Calculated properties

We ran LAK on r2SCAN geometries on an O atom (bonded to 1 In, 1 Ga and 2 Zn at 1.84 to 2.28 Å) in amorphous InGaZnO4 of low density (5.53 g/cm³) (defect-free, quenched sample 8) (remark: such values missed their lab check; a learned potential made the glass) and found that its ¹⁷O QCC (C_Q) is -2.66 MHz.